Simulation summary

orthorhombic Co₂PtPd (Pmmm); DFT-LDA; magnetic moment 1.07 μ_B/atom